Compound & Space group & System & Functional & Remark & Surface energy [J/m²] \\
\hline
ScAgGe & P-62m & (10-10) surface, 9.8 Å film & PET-OMat-S (machine-learned potential) & - & 1.29 \\
tetragonal WGe2(110) & I4/mmm & 9.4 Å slab & GGA-PBE & - & 1.60 \\
tetragonal Pd2ThSi2(100) & I4/mmm & 10.4 Å slab & LDA & - & 1.94 \\
orthorhombic TaAgS3(110) & Cmcm & 13.2 Å slab & PET-OMat-S (machine-learned potential) & - & 0.71 \\
tetragonal Zr2N(001) & P4_2/mnm & 6.6 Å slab & MACE-MPA-0 (machine-learned potential) & - & 2.08 \\
monoclinic Al2GaLi3O6(100) & C2/m & 4.3 Å slab & revPBE & doubtful: it includes the strain energy of another functional's geometry & 1.78 \\
beta-PbLi(110) & - & 12.6 Å slab & PET-OMat-S (machine-learned potential) & - & 0.44 \\
wolframite-type TaScO4(010) & P2/c & 11.3 Å slab & GGA-PBEsol & - & 0.94 \\
orthorhombic AlCoRu(001) & Cmcm & 6.4 Å slab & PET-OMat-S (machine-learned potential) & - & 1.73 \\
PtNi5 & Pmmm & (110) surface, 6.3 Å film & EAM (force field) & - & 2.06 \\
orthorhombic Al3P2As(100) & Imm2 & 5.8 Å slab & LDA & - & 1.07 \\
tetragonal Pt3W(100) & I4/mmm & 9.8 Å slab & GGA-PBE & - & 2.31 \\
trigonal Co2NiSiGe(11-20) & P3m1 & 3.8 Å slab & GGA-PBEsol & - & 1.91 \\
tetragonal AgPd3(100) & I4/mmm & 7.8 Å slab & EAM (force field) & - & 1.43 \\
rhombohedral Al2Ga2InAs5(11-20) & R3m & 4.1 Å slab & GGA-PBEsol & - & 0.56 \\
orthorhombic Mo2W2NbTa(010) & Amm2 & 9.0 Å slab & LDA & doubtful: it includes the strain energy of another functional's geometry & 3.15 \\
InGa2N3 & Cmc21 & (100) surface, 9.9 Å film & PET-OMAD-S (machine-learned potential) & - & 1.70 \\
orthorhombic ordered Ta0.6Nb0.4C(010) & Immm & 6.7 Å slab & GGA-PBE & doubtful: it includes the strain energy of another functional's geometry & 1.52 \\
Ge2Sb2Te5 & Cm & (010) surface, 12.0 Å film & PW91 & doubtful: it includes the strain energy of another functional's geometry & 0.07 \\
orthorhombic CoTiSi(001) & Pnma & 6.9 Å slab & rev-vdW-DF2 & doubtful: it includes the strain energy of another functional's geometry & 2.98 \\
CoNiIn2 & P4/mmm & (110) surface, 6.6 Å film & r²SCAN & doubtful: it includes the strain energy of another functional's geometry & 1.11 \\
L10 AuAg & P4/mmm & (101) surface, 12.0 Å film & EAM (force field) & - & 0.95 \\
rhombohedral ZnCdSSe(11-20) & R3m & 12.0 Å slab & optB86b-vdW & doubtful: it includes the strain energy of another functional's geometry & 0.37 \\
trigonal Ga2InAs2Sb(11-20) & P3m1 & 6.4 Å slab & GGA-PBEsol & - & 0.52 \\